Calculated properties

[GW (G₀W₀@PBE)] InPS2Te2 [C2]: calculated direct gap Eg,dir = 0.937 eV
[HSEsol] GaBP2 [R3m]: calculated direct gap Eg,dir = 2.057 eV
[DFT-LDA] tetragonal silicon disulfide [I-42d]: calculated direct gap Eg,dir = 2.711 eV
[DFT (PBEsol)] Ba2ZrTiO6 [P4/mmm]: calculated direct gap Eg,dir = 2.321 eV
[vdW-DF2] Cd2SeTe [R3m], +3% biaxial strain in the (0001) plane (remark: doubtful: the gap is so narrow that the bands may be crossed or inverted): calculated direct gap Eg,dir = 0.069 eV
[RPBE] Co2Zr2PSb [R3m], at a pressure of 4.5 GPa: calculated direct gap Eg,dir = 1.086 eV
[optB88-vdW] Sn3GeSe4 [Pm]: calculated direct gap Eg,dir = 1.014 eV
[HSE06@PBE] In2TeSe [P3m1]: calculated direct gap Eg,dir = 0.584 eV